compound & symmetry & case & theory & result \\
\hline
4H-SiC & P63mc & Ge on Si's site next to a vacancy of C, 4H polytype, charge +1, spin 1/2, on the hexagonal site of Si and the quasi-cubic site of C, about Cs symmetry, nucleus: C with 4 Si at 1.85 to 1.91 Å, 3.74 Å from the atom with the most spin, mean of 2 alike & DD-PBE0 on HSE06 geometries & A_iso(¹³C) 17.0 MHz; dipolar part of the ¹³C hyperfine interaction, (A∥ − A_iso)/2 2.51 MHz; atomic spin population (Voronoi partitioning) 0.026 electrons \\
C & Fd-3m & interstitial C, charge +1, spin 1/2, about D2 symmetry, nucleus: C with 4 C at 1.52 to 1.55 Å, 2.45 Å from the atom with the most spin, mean of 4 alike & HSE06 & A_iso(¹³C) 4.63 MHz; dipolar part of the ¹³C hyperfine interaction, (A∥ − A_iso)/2 0.78 MHz; atomic spin population (Voronoi partitioning) 0.001 electrons; spin-up minus spin-down s occupation in the atom's PAW sphere 0.001 electrons \\